## the aqueous cleavage of the Si-H bond of Si(OSiH3)3-H (a cluster model of silicon's native oxide) by OH⁻, 3 further explicit waters, etchant at 1 mol/L, associative path
LC-ωPBE-D3(BJ)/SMD//B3LYP-D4 results
remark: this method missed its lab check
maximum Gibbs energy rise from the reactants or any minimum to a later transition state at 25 °C: 51.9 kJ/mol
log10 of the Eyring rate constant per bond (s⁻¹) at 25 °C and 1 M etchant: 3.7

## aqueous cleavage of the Si-H bond of Si(NH2)3-H (a cluster model of hydrogen-rich nitride or polysilazane) by OH⁻, associative attack at 1 molar etchant, with 3 more water molecules included explicitly
ωB97M-V/SMD//B3LYP-D4 results
remark: this method missed its lab check
maximum Gibbs energy rise from the reactants or any minimum to a later transition state at 25 °C: 63.8 kJ/mol
log10 of the Eyring rate constant per bond (s⁻¹) at 25 °C and 1 M etchant: 1.6
log10 of the bimolecular Eyring rate constant per bond (L mol⁻¹ s⁻¹, 25 °C, dilute limit): 1.6

## aqueous cleavage of the Si-O bond of Si(OSi(OH)3)2(OH)-OSi(OH)3 (a cluster model of SiO2) by OH⁻, associative attack at 1 molar etchant, with 3 more water molecules included explicitly
LC-ωPBE-D3(BJ)/SMD//B3LYP-D4 results
remark: this method missed its lab check
maximum Gibbs energy rise from the reactants or any minimum to a later transition state at 25 °C: 69.0 kJ/mol
log10 of the Eyring rate constant per bond (s⁻¹) at 25 °C and 1 M etchant: 0.7

## Si–O bond cleavage in SiF$_{3}$-OSi(OSiH$_{3}$)$_{3}$ (a cluster model of SiO$_{2}$) by HF$_{2}$⁻ in aqueous solution, 3 additional explicit waters, etchant concentration 1 mol/L, associative mechanism, alternative to the lowest-energy path located
r2SCAN-D4/SMD//B3LYP-D4 results
remark: this method missed its lab check; rough, as a constrained structure stands in for a saddle
maximum Gibbs energy rise from the reactants or any minimum to a later transition state at 25 °C: 31.4 kJ/mol

## Si-Ge bond-breaking step in wet etching of SiGe (modeled by the Si(GeH$_{3}$)$_{3}$-GeH$_{3}$ cluster) by liquid water, adduct-free direct route in pure H₂O, 3 explicit waters in addition to the reactants
ωB97M-V/SMD//B3LYP-D4 results
remark: this method missed its lab check; rough, as its top isn't a saddle; ωB97M-V's barriers for Ge and SiGe are far above those from measured etch rates
maximum Gibbs energy rise from the reactants or any minimum to a later transition state at 25 °C: 136.5 kJ/mol
common logarithm of the transition-state theory (TST) rate per bond per second in pure water at 25 °C: -11.1

## aqueous Si–N bond cleavage in Si(NH$_{2}$)$_{2}$(OH)-NHSiH$_{3}$ (Si3N4 cluster model) by H2O with the assistance of H$_{2}$SO$_{4}$, 3 additional explicit water molecules, 1 M preassociated etchant, associative pathway
LC-ωPBE-D3(BJ)/SMD//B3LYP-D4 results
remark: this method missed its lab check; probably overstates the barrier, as another protonated group would leave first; ωB97M-V's Si-N barriers are far below those from measured etch rates
maximum Gibbs energy rise from the reactants or any minimum to a later transition state at 25 °C: 47.0 kJ/mol
log10(k$_{Eyring}$/s⁻¹) per bond at 25 °C with 1 mol/L pre-associated etchant: 4.6

## Hf–O bond cleavage in Hf(OH)$_{3}$-OHf(OH)$_{3}$ (a cluster model of HfO$_{2}$) by HF$_{2}$⁻ in aqueous solution, no further explicit waters, etchant at 1 mol/L, a path on which the metal first binds the new group
LC-ωPBE-D3(BJ)/SMD//B3LYP-D4 results
remark: this method missed its lab check; the metal has fewer neighbors than in many solids, so may react far more easily than its film; the metal may hold too few waters; with so few waters the separated reactants lie too high, so the etchant seems too reactive; ωB97M-V's barriers on metals are below measured ones; forms with a further bridge, which can be much lower, were left out
maximum Gibbs energy rise from the reactants or any minimum to a later transition state at 25 °C: 61.3 kJ/mol
log10 of the Eyring rate constant per bond (s⁻¹) at 25 °C and 1 M etchant: 2.0

## Si-Si bond cleavage in Si(SiH$_{3}$)F$_{2}$-SiH$_{3}$ (a cluster model of silicon) by HF in aqueous solution, associative attack at 1 molar etchant, with 4 more water molecules included explicitly
DLPNO-CCSD(T)/CBS//B3LYP-D4 plus ωB97M-V/SMD solvation results
remark: this method missed its lab check
maximum Gibbs energy rise from the reactants or any minimum to a later transition state at 25 °C: 77.4 kJ/mol
log10 of the Eyring rate constant per bond (s⁻¹) at 25 °C and 1 M etchant: -0.8

## cleavage of the Si–O bond by the oxygen atom of NH$_{2}$OH in a Si(OH)$_{2}$F-OSi(OH)$_{3}$ cluster representing SiO$_{2}$ in water, 3 additional explicit waters, etchant concentration 1 mol/L, associative mechanism, alternative to the lowest-energy path located
PBE0-D3(BJ)/SMD//B3LYP-D4 results
remark: this method missed its lab check
maximum Gibbs energy rise from the reactants or any minimum to a later transition state at 25 °C: 74.1 kJ/mol

## aqueous-phase Si–N bond scission by HF + H$_{3}$O⁺ in the SiCN model cluster Si(NH$_{2}$)$_{3}$-N(CH$_{3}$)$_{2}$, 3 additional explicit water molecules, 1 M preassociated etchant, associative pathway
r2SCAN-D4/SMD//B3LYP-D4 results
remark: this method missed its lab check; probably overstates the barrier, as another protonated group would leave first; ωB97M-V's Si-N barriers are far below those from measured etch rates
maximum Gibbs energy rise from the reactants or any minimum to a later transition state at 25 °C: 47.7 kJ/mol
log10(k$_{Eyring}$/s⁻¹) per bond at 25 °C with 1 mol/L pre-associated etchant: 4.4

## H$_{3}$PO$_{4}$-mediated Si–N bond cleavage in the SiH(OH)$_{2}$-NHSiH$_{3}$ cluster model of SiN_x in water, associative attack at 1 molar etchant, with 3 more water molecules included explicitly
ωB97M-V/SMD//B3LYP-D4 results
remark: this method missed its lab check; ωB97M-V's Si-N barriers are far below those from measured etch rates
maximum Gibbs energy rise from the reactants or any minimum to a later transition state at 25 °C: 42.7 kJ/mol
log10 of the Eyring rate constant per bond (s⁻¹) at 25 °C and 1 M etchant: 5.3
log10 of the bimolecular Eyring rate constant per bond (L mol⁻¹ s⁻¹, 25 °C, dilute limit): 5.3

## aqueous-phase Si–H hydrolysis of Si(OH)$_{2}$F-H by H2O, pure water, 3 explicit water molecules added, associative alternative to the lowest pathway identified
DLPNO-CCSD(T)/CBS//B3LYP-D4 plus ωB97M-V/SMD solvation results
remark: this method missed its lab check
maximum Gibbs energy rise from the reactants or any minimum to a later transition state at 25 °C: 102.8 kJ/mol

## aqueous cleavage of the Si-O bond of Si(OH)2-O in the ring Si(OH)2O(Si(OH)2O)2 (a cluster model of strained SiO2) by H3PO4, 3 additional explicit waters, etchant concentration 1 mol/L, associative mechanism, alternative to the lowest-energy path located
r2SCAN-D4/SMD//B3LYP-D4 results
remark: this method missed its lab check
maximum Gibbs energy rise from the reactants or any minimum to a later transition state at 25 °C: 69.2 kJ/mol

## the aqueous cleavage of the Ti-N bond of Ti(OOH)(OH)2-NHTi(OH)3 (a cluster model of titanium nitride in peroxide) by HCl, 3 further explicit waters, etchant at 1 mol/L, its parts already together, a path on which the metal first binds the new group
ωB97M-V/C-PCM//B3LYP-D4 results
remark: this method missed its lab check; the metal has fewer neighbors than in many solids, so may react far more easily than its film; the metal may hold too few waters; ωB97M-V's barriers on metals are below measured ones; forms with a further bridge, which can be much lower, were left out
maximum Gibbs energy rise from the reactants or any minimum to a later transition state at 25 °C: 43.4 kJ/mol
log10(k$_{Eyring}$/s⁻¹) per bond at 25 °C with 1 mol/L pre-associated etchant: 5.2

## acidic In–N hydrolysis (cluster: InCl$_{2}$(H$_{2}$O)-NH$_{2}$, model for: InN, etchant: aq. H$_{3}$O⁺), 3 extra explicit H2O, [etchant] = 1 M, hydrolysis pathway
ωB97M-V/C-PCM//B3LYP-D4 results
remark: this method missed its lab check; the metal has fewer neighbors than in many solids, so may react far more easily than its film; the metal may hold too few waters; ωB97M-V's barriers on metals are below measured ones
maximum Gibbs energy rise from the reactants or any minimum to a later transition state at 25 °C: 71.2 kJ/mol
log10 of the Eyring rate constant per bond (s⁻¹) at 25 °C and 1 M etchant: 0.3

## Si cluster model SiH$_{2}$(OH)-SiH$_{2}$F undergoing Si-Si oxidation by aqueous peroxyacetic acid, 1 M etchant, +3 explicit H2O, multi-step oxidation
LC-ωPBE-D3(BJ)/SMD//B3LYP-D4 results
remark: this method missed its lab check
maximum Gibbs energy rise from the reactants or any minimum to a later transition state at 25 °C: 81.4 kJ/mol
log10 of the Eyring rate constant per bond (s⁻¹) at 25 °C and 1 M etchant: -1.5

## the aqueous cleavage of the Si-N bond of Si(NHSiH3)2F-NHSiH3 (a cluster model of silicon nitride) by F⁻, 3 further explicit waters, etchant at 1 mol/L, associative path
r2SCAN-D4/SMD//B3LYP-D4 results
remark: this method missed its lab check; ωB97M-V's Si-N barriers are far below those from measured etch rates
maximum Gibbs energy rise from the reactants or any minimum to a later transition state at 25 °C: 72.7 kJ/mol
log10 of the Eyring rate constant per bond (s⁻¹) at 25 °C and 1 M etchant: 0.1

## aqueous cleavage of the Si-O bond of SiH(SiH3)2-OH (a cluster model of silicon) by HF2⁻, associative attack at 1 molar etchant, with 3 more water molecules included explicitly
r2SCAN-D4/SMD//B3LYP-D4 results
remark: this method missed its lab check
maximum Gibbs energy rise from the reactants or any minimum to a later transition state at 25 °C: 44.3 kJ/mol
log10 of the Eyring rate constant per bond (s⁻¹) at 25 °C and 1 M etchant: 5.0

## wet-etch step in which F⁻(aq) cleaves the B-O bond of BF$_{2}$-OSi(OH)$_{3}$ (model cluster for borosilicate glass), associative attack at 1 molar etchant, with 3 more water molecules included explicitly
PBE0-D3(BJ)/SMD//B3LYP-D4 results
remark: this method missed its lab check; a lower path may exist
Δ‡G at 25 °C (greatest increase from the reactants or any preceding local minimum, counting those off the path): 137.5 kJ/mol
log10 of the Eyring rate constant per bond (s⁻¹) at 25 °C and 1 M etchant: -11.3

## the aqueous cleavage of the Si-N bond of Si(OH)3-NH2 (a cluster model of silicon nitride) by F⁻, 1 further explicit water, etchant at 1 mol/L, associative path
PBE0-D3(BJ)/SMD//B3LYP-D4 results
remark: this method missed its lab check; with so few waters the separated reactants lie too high, so the etchant seems too reactive; ωB97M-V's Si-N barriers are far below those from measured etch rates
maximum Gibbs energy rise from the reactants or any minimum to a later transition state at 25 °C: 27.7 kJ/mol
log10 of the Eyring rate constant per bond (s⁻¹) at 25 °C and 1 M etchant: 7.9

## Ge-Ge bond cleavage in GeH$_{2}$F-GeH$_{3}$ (a cluster model of germanium) by HF$_{2}$⁻ in aqueous solution, explicit solvation by 3 further H2O, 1 mol dm⁻³ etchant, direct mechanism involving no adduct, as an alternative to the lowest route found
PBE0-D3(BJ)/SMD//B3LYP-D4 results
remark: this method missed its lab check; ωB97M-V's barriers for Ge and SiGe are far above those from measured etch rates
maximum Gibbs energy rise from the reactants or any minimum to a later transition state at 25 °C: 138.2 kJ/mol

## the aqueous cleavage of the Si-Si bond of Si(SiH3)(OH)F-SiH3 (a cluster model of silicon) by water, 3 further explicit waters, in pure water, an alternative to the lowest path found, associative path
DLPNO-CCSD(T)/CBS//B3LYP-D4 plus ωB97M-V/SMD solvation results
remark: this method missed its lab check
maximum Gibbs energy rise from the reactants or any minimum to a later transition state at 25 °C: 97.1 kJ/mol

## the aqueous oxidation of the Si-Ge bond of SiH2(OH)-Ge(GeH3)3 (a cluster model of SiGe) by H2O2, 3 further explicit waters, etchant at 1 mol/L, multistep oxidation
PBE0-D3(BJ)/SMD//B3LYP-D4 results
remark: this method missed its lab check; ωB97M-V's barriers for Ge and SiGe are far above those from measured etch rates
maximum Gibbs energy rise from the reactants or any minimum to a later transition state at 25 °C: 75.9 kJ/mol
log10 of the Eyring rate constant per bond (s⁻¹) at 25 °C and 1 M etchant: -0.5

## aqueous Si(OSiH$_{3}$)$_{3}$-NHSiH$_{3}$ + HF reaction (Si–N cleavage, silicon oxynitride cluster model), 3 additional explicit waters, etchant concentration 1 mol/L, associative mechanism, alternative to the lowest-energy path located
PBE0-D3(BJ)/SMD//B3LYP-D4 results
remark: this method missed its lab check; ωB97M-V's Si-N barriers are far below those from measured etch rates
maximum Gibbs energy rise from the reactants or any minimum to a later transition state at 25 °C: 68.0 kJ/mol

## F⁻-mediated splitting of Si(OSiH$_{3}$)(OH)$_{2}$-OH (SiO$_{2}$ model cluster) at its Si–O bond under aqueous conditions, associative attack at 1 molar etchant, with 3 more water molecules included explicitly
ωB97M-V/C-PCM//B3LYP-D4 results
remark: this method missed its lab check
maximum Gibbs energy rise from the reactants or any minimum to a later transition state at 25 °C: 66.7 kJ/mol
log10 of the Eyring rate constant per bond (s⁻¹) at 25 °C and 1 M etchant: 1.1

## aqueous cleavage of the Si-Si bond of Si(SiH3)(PH2)(OH)-SiH3 (a cluster model of silicon with phosphorus) by OH⁻, associative attack at 1 molar etchant, with 3 more water molecules included explicitly
DLPNO-CCSD(T)/CBS//B3LYP-D4 plus ωB97M-V/SMD solvation results
remark: this method missed its lab check
maximum Gibbs energy rise from the reactants or any minimum to a later transition state at 25 °C: 68.6 kJ/mol
log10 of the Eyring rate constant per bond (s⁻¹) at 25 °C and 1 M etchant: 0.8

## H$_{3}$PO$_{4}$-mediated Si–O bond scission in the SiO$_{2}$ model cluster SiF$_{3}$-OSi(OH)$_{3}$ in water, associative attack at 1 molar etchant, with 3 more water molecules included explicitly
PBE0-D3(BJ)/SMD//B3LYP-D4 results
remark: this method missed its lab check
maximum Gibbs energy rise from the reactants or any minimum to a later transition state at 25 °C: 44.6 kJ/mol
log10 of the Eyring rate constant per bond (s⁻¹) at 25 °C and 1 M etchant: 5.0

## the aqueous cleavage of the Ge-H bond of GeH(GeH3)2-H (a cluster model of germanium) by HF with acetic acid, 3 further explicit waters, etchant at 1 mol/L, its parts already together, direct path with no adduct
ωB97M-V/C-PCM//B3LYP-D4 results
remark: this method missed its lab check; ωB97M-V's barriers for Ge and SiGe are far above those from measured etch rates
maximum Gibbs energy rise from the reactants or any minimum to a later transition state at 25 °C: 146.0 kJ/mol
log10(k$_{Eyring}$/s⁻¹) per bond at 25 °C with 1 mol/L pre-associated etchant: -12.8

## aqueous cleavage of the Si-N bond of SiH-NH at a corner of the cage Si4(NH)6, whose other corners bear H (a cluster model of silicon nitride) by acid hydrolysis with H3O⁺, associative attack at 1 molar etchant, with 3 more water molecules included explicitly
ωB97M-V/C-PCM//B3LYP-D4 results
remark: this method missed its lab check; rough, as its top isn't a saddle; ωB97M-V's Si-N barriers are far below those from measured etch rates
maximum Gibbs energy rise from the reactants or any minimum to a later transition state at 25 °C: 12.9 kJ/mol
log10 of the Eyring rate constant per bond (s⁻¹) at 25 °C and 1 M etchant: 10.5

## aqueous oxidation of the Si-H bond of Si(SiH3)(CH3)(OH)-H (a cluster model of silicon with carbon) by peracetic acid, 1 M etchant, +3 explicit H2O, multi-step oxidation
r2SCAN-D4/SMD//B3LYP-D4 results
remark: this method missed its lab check; a lower path may exist
maximum Gibbs energy rise from the reactants or any minimum to a later transition state at 25 °C: 87.7 kJ/mol
log10 of the Eyring rate constant per bond (s⁻¹) at 25 °C and 1 M etchant: -2.6

## aqueous cleavage of the Si-Si bond of SiH2(OH)-SiH2PH2 (a cluster model of phosphorus-doped silicon) by water, pure water, 3 explicit water molecules added, associative alternative to the lowest pathway identified
ωB97M-V/C-PCM//B3LYP-D4 results
remark: this method missed its lab check
maximum Gibbs energy rise from the reactants or any minimum to a later transition state at 25 °C: 111.1 kJ/mol

## aqueous oxidation of the Si-H bond of SiH(SiH3)2-H (a cluster model of silicon) by H2O2 with F⁻, stepwise oxidation mechanism, with 3 additional explicit waters, etchant as a preformed complex at 1 M
LC-ωPBE-D3(BJ)/SMD//B3LYP-D4 results
remark: this method missed its lab check
maximum Gibbs energy rise from the reactants or any minimum to a later transition state at 25 °C: 148.9 kJ/mol
log10(k$_{Eyring}$/s⁻¹) per bond at 25 °C with 1 mol/L pre-associated etchant: -13.3